Simulation summary

O_i near the interfaces of the HfO2/SiO2/Si(001) stack, in amorphous SiO2, 1.1 Å from interface 1 (SiO2 on the top Si(001) surface), bonded to 2 Si for q = 0 and 2 Si for q = -2
functional: HSE06
remark: one site in one model; its depth differs with its charge; this method missed its lab check
isotropic 17O hyperfine parameter at the most spin-polarized atom in charge state -1: -60.8 MHz

O interstitial near the amorphous Al2O3/amorphous InGaZnO4 interface, 0.8 Å into the amorphous InGaZnO4 from interface 1, bonded to 1 O at charge +2, bonded to 1 Al + 1 Ga + 1 Zn at charge -2
functional: HSE06
remark: one site in one model; this method missed its lab check
isotropic 17O hyperfine parameter at the most spin-polarized atom in charge state +1: -54.4 MHz